DFT results

[HSE06 (relaxed in HSE06)] interstitial H in amorphous InGaZnO4 of low density (5.24 g/cm³), mean over sites (remark: a learned potential made the glass; not checked against measurements; leaves out levels buried in the valence band, so may be too shallow; some of its traps are shallow in r2SCAN, and may ionise in a larger cell): filled Kohn-Sham defect level relative to the conduction band minimum (charge -1, as a hydroxyl beside two trapped electrons) = -1.26 eV